DFT results

## elpasolite Rb2KCrF6(110), 12.7 Å thick film
MACE-MPA-0 (machine-learned potential) results
specific surface energy: 0.39 J m⁻²

## Ni2TlS2(100) in I4/mmm, No. 139, 7.4 Å thick film
DFT (r2SCAN) results
remark: doubtful: it includes the strain energy of another functional's geometry
specific surface energy: 0.44 J m⁻²

## Li3Ga2 in R-3m, (0001) surface, 9.2 Å film
DFT-PBE results
specific surface energy: 1.64 J m⁻²

## RbK5Cl6(010) in C2/m, No. 12, 13.4 Å thick film
DFT-PBE results
remark: doubtful: it includes the strain energy of another functional's geometry
specific surface energy: 0.26 J m⁻²

## GeSnO4 in Cmmm, (010) surface, 10.0 Å film
MACE-MPA-0 (machine-learned potential) results
specific surface energy: 1.09 J m⁻²

## europium telluride(001) in Fm-3m, No. 225, 6.4 Å thick film
DFT (LDA) results
remark: doubtful: it includes the strain energy of another functional's geometry
specific surface energy: 0.48 J m⁻²

## fluorite-type nickel disilicide(110), 9.5 Å thick film
PET-OMat-S (machine-learned potential) results
specific surface energy: 1.13 J m⁻²

## Mo2CoS4(100) in C2/m, No. 12, 16.6 Å thick film
PET-OMat-S (machine-learned potential) results
specific surface energy: 2.31 J m⁻²

## cadmium telluride(110), 4.6 Å thick film
revPBE results
remark: doubtful: it includes the strain energy of another functional's geometry
specific surface energy: 0.08 J m⁻²

## Hf3ZrCN(010) in Amm2, No. 38, 3.8 Å thick film
PET-OMat-S (machine-learned potential) results
specific surface energy: 1.89 J m⁻²

## Sr2HfSnO6(100) in I4/m, No. 87, 8.5 Å thick film
RPBE results
remark: doubtful: it includes the strain energy of another functional's geometry
specific surface energy: 1.07 J m⁻²

## CaCd2P2(11-20) in P-3m1, No. 164, 4.3 Å thick film
DFT (r2SCAN) results
specific surface energy: 0.78 J m⁻²

## Nb3CN2(010) in Immm, No. 71, 6.6 Å thick film
DFT-PBE results
specific surface energy: 1.40 J m⁻²

## TiIrO4(010) in P2_1/c, No. 14, 7.3 Å thick film
DFT-PBE results
specific surface energy: 1.42 J m⁻²

## B2NAs(010) in Cm, No. 8, 8.4 Å thick film
DFT-PBE results
specific surface energy: -0.49 J m⁻²

## InAl2N2As(11-20) in P3m1, No. 156, 5.2 Å thick film
SevenNet-l3i5 (machine-learned potential) results
specific surface energy: 0.66 J m⁻²

## InBAsBi(11-20) in R3m, No. 160, 8.3 Å thick film
DFT (r2SCAN) results
remark: doubtful: it includes the strain energy of another functional's geometry
specific surface energy: 0.45 J m⁻²

## ordered GaP0.4As0.6(100) in Imm2, No. 44, 3.9 Å thick film
DFT (r2SCAN) results
specific surface energy: 0.62 J m⁻²

## Cu in Fm-3m, (110) surface, 5.1 Å film
EAM (force field) results
specific surface energy: 1.47 J m⁻²
experimental value: Cu (Fm-3m): mean surface energy = 1.65 J/m² (solid-vapor)

## ordered In0.2Ga0.8As(100) in I-4, No. 82, 4.6 Å thick film
PET-MAD-S 1.6+D3(BJ) (machine-learned potential) results
specific surface energy: 1.23 J m⁻²

## cotunnite-type calcium fluoride(010), 8.9 Å thick film
DFT (LDA) results
remark: doubtful: it includes the strain energy of another functional's geometry
specific surface energy: 0.98 J m⁻²
experimental value: CaF2 (Fm-3m): surface energy = 0.45 J/m² (298 K)

## TaAg(001) in P4/nmm, No. 129, 12.1 Å thick film
PET-MAD-S 1.6 (machine-learned potential) results
specific surface energy: 4.50 J m⁻²

## HfZrZn(110) in I4mm, No. 107, 9.1 Å thick film
DFT-PBEsol results
specific surface energy: 1.87 J m⁻²

## Cu2PdSn(010) in P2_1/m, No. 11, 8.8 Å thick film
MACE-MPA-0 (machine-learned potential) results
specific surface energy: 0.83 J m⁻²